Computed values

Crystal & Symmetry & System & Functional & Volume [Å³/atom] \\
\hline
ordered Cd$_{0.4}$Hg$_{0.4}$Zn$_{0.2}$Se & R3m & +1.2% biaxial strain in the (10-10) plane & PET-OMat-S (machine-learned potential) & 29.3 \\